With r2SCAN, we obtain for In2Ga2SeTe3 (Fmm2) (+3% biaxial strain in the (100) plane, other dimensions held) a mean nearest-neighbour distance of 2.848 Å, a shortest bond length from In to its first coordination sphere of 2.605 Å and a maximum distance from In to its first-shell neighbors of 2.844 Å.
With r2SCAN, we obtain for 39R-SiC (R3m) a computed band gap of 2.23 eV. Experiment gives SiC (6H, P63mc) a band gap of 3.02 eV (298 K).